DFT results

Mg3Cd5Se16 in No. 1, temperature: 300 | Boltzmann equation in r²SCAN+rVV10 | average κL at 300 K (BTE, r2SCAN): 1.45 W/mK | lattice thermal conductivity along the least conductive direction at 300 K (BTE, r2SCAN): 1.37 W/mK | ratio of maximum to minimum directional lattice thermal conductivity at 300 K from the Boltzmann transport equation with the r2SCAN functional: 1.12 | r2SCAN Boltzmann-equation mean phonon linewidth relative to frequency at 300 K: 2.72 % | coherence fraction κC/(κP + κC) at 300 K from r2SCAN BTE calculations: 16.70 %
CrVO4-type FeVO4, (001) surface plane | r²SCAN+U | surface energy γ: 0.76 J m⁻²
beta-SeO2, (210) surface plane | r²SCAN+rVV10 (remark: perhaps lowered by a distortion) | surface energy γ: 0.42 J m⁻²
CrB3 in No. 166, element: Cr | r²SCAN, harmonic | softest optical mode frequency at the Γ point (r2SCAN, negative for an unstable mode): 231 cm⁻¹ | max. phonon frequency at q = 0 (r2SCAN, without NAC): 1033 cm⁻¹ | r2SCAN frequency of the softest cell-doubling mode (imaginary shown as negative): 118 cm⁻¹ | max. imag. phonon freq. (r2SCAN, listed as negative, 0 if none): 0 cm⁻¹ | maximum phonon wavenumber at the r2SCAN level: 1082 cm⁻¹ | avg. phonon freq. (DFT, r2SCAN): 574 cm⁻¹
MnGa2Sn in P21/c | r2SCAN | cell volume per atom: 18.6 Å³/atom
Y2Al2C3 in No. 166 | r2SCAN | shear modulus G: 115 GPa | Young modulus: 273 GPa
Sc2ZrO5 in No. 63 | r2SCAN | theoretical density: 4.01 g cm⁻³ | decomposition energy ΔEd (compound minus competing phases): 20 meV per atom | cohesion energy: 7.27 eV atom⁻¹
Cu4Si in No. 198, (201) surface plane | r2SCAN | electron work function: 4.62 eV
Sn2GeTe3 in No. 156 | r2SCAN | theoretical density: 6.15 g cm⁻³ | decomposition energy ΔEd (compound minus competing phases): 24 meV per atom | cohesion energy: 3.04 eV atom⁻¹
AlZr4N3 in No. 194, (10-10) surface plane | PBEsol | surface energy γ: 1.88 J m⁻²
YScSe3 in Pnma, temperature: 300 | r2SCAN | maximum directional lattice thermal conductivity at 300 K from the Boltzmann transport equation with r2SCAN: 1.93 W/mK | r2SCAN-BTE orientationally averaged lattice thermal conductivity at 300 K in the isotopically pure limit: 1.72 W/mK | r2SCAN BTE 4ph share of heat-carrying phonon scattering at T = 300 K: 15.3 % | Λ at κ_cum/κL = 0.5 (r2SCAN phonon BTE, 300 K): 8.6 nm | lattice thermal conductivity κa at 300 K from r2SCAN BTE calculations: 1.93 W/mK | r2SCAN lattice thermal conductivity κL in the b direction at 300 K from the phonon Boltzmann equation: 1.60 W/mK
IrVO4 in I41md | r²SCAN+U | cell volume per atom: 10.3 Å³/atom